CoO2, sheet / PBE+D3(BJ) / vacuum work function 7.67 eV
GeSb$_{2}$Te$_{4}$, 2D form, two layers, turned 180°, Te over Te / rev-vdW-DF2 (remark: doubtful) / vacuum work function 4.39 eV
MoSTe, sheet, two layers, parallel, S over a hollow / optB88-vdW (remark: doubtful) / vacuum work function 3.65 eV
FeBr2, sheet, two layers, parallel, Br over a deeper Br / r2SCAN+rVV10 / vacuum work function 5.26 eV
GeHgSe$_{2}$, 2D form, two layers, turned 180°, Se over a hollow / LDA (remark: doubtful) / vacuum work function 5.82 eV
ClY, 2D form, two layers, parallel, Cl over Y / PBE+D3(BJ) / vacuum work function 4.77 eV
S$_{2}$V, 2D form, two layers, turned 180°, S over S / PBE+D3(BJ) / vacuum work function 5.49 eV
Se$_{2}$Ti, 2D form, two layers, parallel, Se over Se / LDA / vacuum work function 5.63 eV
NbSeTe, 2D form, two layers, parallel, Se over Te / PBE+D3(BJ) (remark: doubtful) / vacuum work function 5.00 eV
C, 2D form, two layers, parallel, C over C / rev-vdW-DF2 (remark: doubtful) / vacuum work function 4.42 eV
Te$_{2}$Zr, 2D form, two layers, turned 180°, Te over a deeper Te / PBE+D3(BJ) (remark: doubtful) / vacuum work function 4.86 eV
GePbSe$_{2}$Te, 2D form, two layers, parallel, Se over Te / rVV10 (remark: doubtful) / vacuum work function 5.84 eV
S$_{2}$Ta, 2D form / r²SCAN / vacuum work function 6.05 eV
In$_{2}$Te$_{3}$, 2D form, two layers, turned 180°, Te over Te / PBE+D3(BJ) / vacuum work function 5.32 eV
GaIn$_{2}$Se$_{4}$, 2D form, two layers, parallel, Se over In / rev-vdW-DF2 (remark: doubtful) / vacuum work function 4.39 eV
GeSSe, 2D form, two layers, turned 180°, S over Ge / LDA (remark: doubtful) / vacuum work function 5.66 eV
BiBrInP, 2D form, two layers, turned 180°, Bi over In / LDA (remark: doubtful) / vacuum work function 5.49 eV
NbSSe, 2D form / PBE+D3(BJ) (remark: doubtful) / vacuum work function 5.84 eV
ZrSeTe, sheet / PBE+D3(BJ) / vacuum work function 4.87 eV
Al$_{2}$S$_{4}$Zn, 2D form / vdW-DF-cx (remark: doubtful) / vacuum work function 3.16 eV
GaSb, 2D form, two layers, turned 180°, Sb over Sb / r²SCAN / vacuum work function 4.46 eV
ZnIn2S4, sheet / PBEsol (remark: doubtful) / vacuum work function 6.53 eV
NbS$_{2}$, 2D form, two layers, turned 180°, S over S / PBE+D3(BJ) / vacuum work function 5.38 eV
HfSTe, 2D form, two layers, parallel, Te over S / LDA (remark: doubtful) / vacuum work function 5.02 eV
HfSeTe, 2D form / PBE / vacuum work function 4.84 eV
MnS2, sheet, two layers, parallel, S over S / PBE+D3(BJ) / vacuum work function 5.69 eV
CoTe$_{2}$, 2D form / PW91 / vacuum work function 4.93 eV
HfTe$_{2}$, 2D form, two layers, parallel, Te over a deeper Te / LDA / vacuum work function 5.01 eV
FeI2, sheet, two layers, parallel, I over Fe / rev-vdW-DF2 / vacuum work function 5.15 eV
NbOS, 2D form, two layers, turned 180°, O over Nb / PBE+D3(BJ) (remark: doubtful) / vacuum work function 5.98 eV
STaTe, 2D form, two layers, turned 180°, S over S / PBE+D3(BJ) (remark: doubtful) / vacuum work function 4.17 eV
Cr$_{2}$Se$_{2}$Te, 2D form, two layers, turned 180°, Te over Cr / LDA (remark: doubtful) / vacuum work function 5.33 eV